Q: What does r2SCAN-D4//ωB97X-D3(BJ) give for the gas-phase dissociation WCl3Br2 → WCl2Br2 + Cl (remark: not checked against measurements)?
A: The bond dissociation energy at 0 K is 2.86 eV.